Simulation summary

TiMo2Al2 (P4/mbm), neutral aluminum-site vacancy, 30-atom host supercell, chemical potentials taken from the elemental phases by DFT (PBEsol) → E_f 3.0 eV
Pb4Se3Te (I4/mmm), neutral selenium-site vacancy (site 2 of 2), 32-atom host supercell, chemical potentials taken from the elemental phases by PET-MAD-S 1.6 (machine-learned potential) → E_f 2.9 eV
Cs3RbAg2Bi2 (Pm), neutral bismuth-site vacancy (site 2 of 2), 32-atom host supercell, chemical potentials taken from the elemental phases by r²SCAN+D3(BJ) → E_f 2.7 eV
InGa2PAs2 (P3m1), neutral indium-site vacancy (site 1 of 2), 36-atom host supercell, chemical potentials taken from the elemental phases by r2SCAN meta-GGA → E_f 2.6 eV
LaScZn4 (F-43m), neutral zinc antisite on the scandium site, 24-atom host supercell, chemical potentials taken from the elemental phases by HSE06 hybrid DFT (remark: doubtful: it includes the strain energy of another functional's geometry) → E_f 0.8 eV
Cr3B2 (P4/mbm), neutral interstitial hydrogen atom, 30-atom simulation cell, B-rich chemical potentials by PET-MAD-S 1.6 (machine-learned potential) → E_f 0.6 eV
GeS, neutral sulfur-site vacancy in a sheet, 32-atom simulation cell, Ge-rich chemical potentials by DFT (PBEsol) → E_f 1.8 eV
InAl3P2Sb2 (P3m1), neutral antimony antisite on the indium site, 32-atom host supercell, chemical potentials taken from the elemental phases by SCAN (remark: doubtful: it includes the strain energy of another functional's geometry) → E_f 2.2 eV
Ti4Mo3Al9 (P4/mmm), neutral titanium-site vacancy (site 3 of 3), 32-atom host supercell, chemical potentials taken from the elemental phases by DFT (PBEsol) → E_f 1.7 eV
johachidolite CaAlB3O7, neutral oxygen-site vacancy (site 2 of 3), 48-atom host supercell, chemical potentials taken from the elemental phases by MACE-MPA-0 (machine-learned potential) → E_f 6.4 eV
Sc6Sb2As3Te (C2/m), neutral scandium antisite on the antimony site, 36-atom host supercell, chemical potentials taken from the elemental phases by HSE06 hybrid DFT (remark: doubtful: it includes the strain energy of another functional's geometry) → E_f 4.5 eV
KNaZn3O4 (Cm), neutral zinc-site vacancy (site 3 of 3), 27-atom host supercell, chemical potentials taken from the elemental phases by SevenNet-0+D3(BJ) (machine-learned potential) → E_f 4.3 eV
SrPt2Zn4 (P4_2/mnm), neutral interstitial strontium, 28-atom host supercell, chemical potentials taken from the elemental phases by HSE06 hybrid DFT (remark: doubtful: it includes the strain energy of another functional's geometry) → E_f 3.9 eV
Zr5GaSn2 (C2/c), neutral zirconium-site vacancy (6-fold site), 32-atom host supercell, chemical potentials taken from the elemental phases by r2SCAN meta-GGA → E_f 2.3 eV
B3N2P (C222), neutral nitrogen antisite on the phosphorus site, 24-atom host supercell, chemical potentials taken from the elemental phases by DFT (PBEsol) → E_f -2.6 eV
La3W2N6 (I4/mmm), neutral interstitial lanthanum, 33-atom host supercell, chemical potentials taken from the elemental phases by r2SCAN meta-GGA → E_f 4.2 eV